DFT results

SSe3Ti5 (#8) by TM (remark: doubtful: it includes the strain energy of another functional's geometry) -> energy of mixing ΔE_mix (reference states: Ti5Se4 and Ti5S4, both in space group I4/m) 2.049 meV per atom